| compound | case | method | remark | Co 2p3/2 binding energy shift relative to the substrate peak [eV] |
|---|---|---|---|---|
| clean CoSi2(111) surface with Si–Co–Si trilayer termination | surface Co atom (bonded to H and 7 Si; 0.6 Å below the adsorbate-free surface's top heavy atom) beside reacted HBr (split into Br (on Co and Si) and H (on Co)), coverage 0.91 per nm² | RPBE ΔSCF on r2SCAN+rVV10 geometries | its lab check passed, but had no case like this; other products may be lower | -0.01 |